Calculated properties

RuCoNiAl3 [P3m1] was studied in optPBE-vdW, where its density of states within about 0.2 eV of the Fermi level equals 0.485 states/eV per atom.
Within PBEsol, VRu3B [Pm-3m] is found to have a bulk modulus of 278 GPa.